First-principles data

Crystal & Symmetry & Theory & Bulk modulus B0 [GPa] \\
\hline
tetragonal Mo₄Sc₃ & I4/mmm, #139 & MACE-MPA-0 (machine-learned potential) & 112 \\